Simulation summary

compound	symmetry	case	method	remark	result
SiC	Pmm2	N substituting for C (next to 4 C), under +2.4% of biaxial strain in the (010) plane, 1 in 16	GFN1-xTB (tight binding)	-	density of states within about 0.4 eV of the Fermi energy 0.234 states/eV per atom
orthorhombic AlGa5Ru6	No. 47	-	DFT-r2SCAN	-	density of states within about 0.4 eV of the Fermi energy 0.737 states/eV per atom
tetragonal Al2IrRhRu2Ti2	No. 107	-	DFT-r2SCAN	-	density of states within about 0.4 eV of the Fermi energy 0.247 states/eV per atom
monoclinic ordered Zr0.5Ti0.5N	No. 10	Hf_{Zr} (site 3 of 3), 12.5% Hf substitution	r2SCAN+rVV10+SOC	-	density of states within about 0.4 eV of the Fermi energy 0.361 states/eV per atom
orthorhombic titanium monosilicide	No. 65	Zr_{Ti}, 25% Zr substitution	DFT-r2SCAN	-	density of states within about 0.4 eV of the Fermi energy 0.510 states/eV per atom
rhombohedral CuGaInO4	No. 160	V_{O}× (next to 1 Ga), periodic cell with 28 atoms	DFT-PBE	doubtful	density of states within about 0.4 eV of the Fermi energy 0.330 states/eV per atom; spin polarisation near the Fermi level -33.48 %
CaCu2O3	Pmmn	Al substituting for Cu, 1 in 8	DFT-PBE	-	density of states within about 0.4 eV of the Fermi energy 0.316 states/eV per atom
orthorhombic ordered Sn0.5Ge0.5	No. 44	-	optB88-vdW	-	density of states within about 0.4 eV of the Fermi energy 0.132 states/eV per atom